Calculated properties

cubic BAs in F-43m, Fe on B's site, in its lowest form at each charge | DD-r2SCAN (remark: the spin is unsure; not checked against measurements) | elastic dipole P at charge 0, with P_ij = P δ_ij (positive for expansion of the host) 14.1 eV
fcc Co, Pt substitutional | GGA-PBEsol (remark: the same calculation in RPBE missed its lab check) | elastic dipole P, with P_ij = P δ_ij (positive for expansion of the host) 8.4 eV
zinc-blende ZnS, He interstitial defect, in the lowest form on its migration path | GGA-PBEsol (remark: not checked against measurements) | elastic dipole P at charge 0, with P_ij = P δ_ij (positive for expansion of the host) 2.1 eV
zinc-blende GaP, Ga-site Re, in its lowest form at each charge | HSE06 (remark: not checked against measurements) | elastic dipole P at charge 0, with P_ij = P δ_ij (positive for expansion of the host) -1.0 eV
zinc-blende GaAs in F-43m, S on As's site next to Zn on Ga's site, in its lowest form at each charge | HSE06 | elastic dipole P at charge 0, with P_ij = P δ_ij (positive for expansion of the host) -2.0 eV
zinc-blende InP, In-site Mo, in its lowest form at each charge | DD-r2SCAN (remark: the spin is unsure) | elastic dipole P at charge 0, with P_ij = P δ_ij (positive for expansion of the host) -4.4 eV